First-principles data

We ran r2SCAN+rVV10 on a short-circuited TiN(111)/Hf₀.₅Zr₀.₅O₂(001)/TiN(111) capacitor with a polar Pca2_1 film and Ti-terminated electrodes (8 cation planes thick, ordered alloy, rock-salt TiN strained to fit the film, abrupt single-domain model, polarization counted from cubic fluorite, with Y in place of all the outermost cations and 1/2 O removed for each outermost cation at its top interface, polarized away from the top interface) (remark: not checked against measurements; the film became distorted at an interface) and found that its out-of-plane polarization ratio P_mid-film/P_bulk is 73 %.